DFT results

Crystal  Space group  Case  Functional  Remark  net magnetic moment μ [μB per atom]
rhombohedral Ge<sub>2</sub>Mn<sub>3</sub>(10-11) slab  R-3m  t<sub>film</sub> = 4.2 Å  GGA-PBEsol  doubtful: the cells may be in different spin or electronic states, so their differences needn't come from the stated change  0.01
monoclinic Ba<sub>3</sub>NiO<sub>6</sub>Zn<sub>2</sub>  C2  -  r2SCAN+rVV10  -  0.17
triclinic As<sub>2</sub>CuMg<sub>2</sub>O<sub>8</sub>(001) slab  P-1  t<sub>film</sub> = 18.6 Å  HSE06 hybrid DFT  -  0.08
monoclinic CoMnNi<sub>2</sub>Pt<sub>2</sub>(001) slab  P2/m  t<sub>film</sub> = 19.0 Å  HSE06 hybrid DFT  -  1.46
RuNi  P3m1  (11-20) surface, 5.2 Å film  GGA-PBEsol  -  0.27
trigonal CrNTa(10-10) slab  P31m  t<sub>film</sub> = 13.1 Å  HSE06 hybrid DFT  -  0.81
Fe4Pt  I4/m  -  GGA-PBEsol  -  2.20
orthorhombic Al<sub>3</sub>Co<sub>5</sub>  Cmmm  -  DFT-LDA  -  0.43